First-principles data

Within r2SCAN with HSE06 band edges, CdSe(0001) covered by Ti5Ge3 (remark: this method failed a lab check: a barrier's change between two contacts on one III–V crystal; this method failed a lab check: a barrier's change between two nitrides or other such compounds on Si or Ge) is found to have an electron barrier of -0.69 eV and a hole barrier of 2.11 eV.
amorphous Ti0.8Ca0.2O1.8 on GaN was studied in r2SCAN with hybrid band edges (remark: a learned potential made the glass; this method failed a lab check: barrier for electrons), where its electron barrier equals 0.837 eV.
In in place of Si at the interface of NiSi(212) on Si(001) (1.69×10¹⁴ per cm²) was studied in r2SCAN (remark: an idealized interface; this method failed its lab check), where its electron barrier equals 0.53 eV and its hole barrier equals 0.25 eV.
Ag(111)/AlN(11−20) (wurtzite type) was studied in r2SCAN+rVV10 with HSE06 band edges, where its electron barrier equals 2.93 eV.
InP(100) covered by TiGa3 was studied in r2SCAN with HSE06 band edges (remark: this method failed its lab check), where its electron barrier equals 0.48 eV and its hole barrier equals 0.85 eV.
Cmcm Nb2B3(111) on C2/m In2Ge2O7(111) was studied in r2SCAN+rVV10 with HSE06 band edges (remark: this method failed a lab check: a barrier's change between two metals on one substrate), where its electron barrier equals 0.27 eV and its hole barrier equals 3.61 eV.
Within r2SCAN with HSE06 band edges, GaN(000-1) covered by Pb (remark: this method failed its lab check) is found to have an electron barrier of 1.56 eV and a hole barrier of 1.60 eV. As measured, Pb on GaN has a Schottky barrier for electrons of 0.73 eV ((0001) face, laterally homogeneous, extrapolated to n=1, I/V).
amorphous La0.7Al0.3O1.5 on 4H-SiC was studied in r2SCAN with hybrid band edges (remark: a learned potential made the glass; this method failed a lab check: barrier for electrons), where its electron barrier equals 0.411 eV.
the tetragonal CoPt(001)/tetragonal BaHfN2(001) contact was studied in r2SCAN+rVV10 with HSE06 band edges (remark: this method failed a lab check: a barrier's change between two metals on one substrate), where its electron barrier equals 1.80 eV and its hole barrier equals 0.34 eV.
Cu3Au(111)/La2SiO5(−101) (X1 oxyorthosilicate type) was studied in r2SCAN+rVV10 with HSE06 band edges, where its electron barrier equals 3.04 eV.
Within r2SCAN with HSE06 band edges, Ga2AsSb(001) covered by NbCr2 (remark: this method failed its lab check) is found to have an electron barrier of 0.20 eV and a hole barrier of 0.21 eV.
Pt-for-Au substitution at the interface of an Au(001) film on GaAs(001) (1.56×10¹⁴ atoms/cm²) was studied in r2SCAN (remark: an idealized interface; this method failed its lab check on Si and Ge), where its electron barrier equals 0.63 eV and its hole barrier equals 0.33 eV.
Within r2SCAN with HSE06 band edges, O-terminated diamond(100) covered by PtTe (remark: this method failed its lab check) is found to have an electron barrier of 2.58 eV and a hole barrier of 2.72 eV.
Within r2SCAN with HSE06 band edges, Si(100) covered by YCu2 (remark: this method failed its lab check) is found to have an electron barrier of 0.17 eV and a hole barrier of 0.95 eV.
Within r2SCAN with HSE06 band edges, AlN(0001) covered by LaZn5 (remark: this method failed its lab check) is found to have an electron barrier of 1.76 eV and a hole barrier of 3.85 eV.
Within r2SCAN+rVV10 with HSE06 band edges, the cubic BaMoO3(111)/α-AlAsO4(0001) contact (remark: this method failed a lab check: a barrier's change between two metals on one substrate) is found to have an electron barrier of 0.60 eV and a hole barrier of 5.63 eV.